First-principles data

| Compound | Space group | System | Theory | Result |
|---|---|---|---|---|
| Ag2Cu3Al2 | C2/m | -2% uniaxial strain along [001] | vdW-DF | DOS near E_F (about ±0.2 eV) 0.270 states/eV per atom; E_strained − E_unstrained 0.584 meV/atom; applied uniaxial stress (σ > 0 for tension) -0.310 GPa |
| ZrNbMo4 | P-3m1 | - | OFR2 | DOS near E_F (about ±0.2 eV) 0.667 states/eV per atom |
| Ca2N2S | C2/c, #15 | -0.8% uniaxial deformation along [010] | TASK | DOS near E_F (about ±0.2 eV) 0.452 states/eV per atom |
| AuNiTi2 | P4mm, #99 | (100) biaxial strain, ε = -1.2% | DFT (LDA) | DOS near E_F (about ±0.2 eV) 0.730 states/eV per atom; mean Fermi velocity ⟨v_F⟩ 2.990 10⁵ m/s; E_strained − E_unstrained 2.450 meV/atom; mean in-plane stress σ_∥ (positive = tensile) -2.385 GPa |